- adsorbate-free Co(0001) surface, ordered monolayer of the phosphonic acid C11H23O3P (R-PO(OH)2 → RPO3H* + ½ H2, R = undec-10-enyl), surface density 3.81 molecules per nm², 1 in each cell: rev-vdW-DF2 (remark: not checked against measurements; uncertain by about 0.2 μB) spin moment change Δms of the FM slab on coating 0.0 μB per molecule